{"formula": "LuOCl", "sg": "Pmmn", "xc": "r²SCAN+rVV10", "calculated energy band gap [eV]": 5.5}
{"formula": "MnAlB4", "sg": "P6/mmm", "xc": "r2SCAN", "calculated energy band gap [eV]": 0.0}